First-principles data

* near-interfacial O_i defect in an a-ZrO2/a-Al2O3 stack, in amorphous Al2O3, 0.9 Å away from interface 1, relaxed coordination 2 × Al + 1 × Zr in charge state +2 and 3 × Al in charge state -2: r²SCAN (remark: one site in one model; the defect moves or rebonds away from this site; the same calculation in HSE06 missed its lab check) E_t − E_v (+2/0), a-ZrO2 0.46 eV
* V_O + 2 H near the a-ZrO2/a-SiO2 interface, a-ZrO2 side of interface 1, d = 1.2 Å: HISS (remark: one site in one model; a metastable level in HSE06; the passivant doesn't stay bonded at the defect; the defect moves or rebonds away from this site; a nearby site is lower; a lower state of another sort isn't counted; the same calculation in HSE06 missed its lab check) E_t − E_v (+4/+3), a-ZrO2 4.67 eV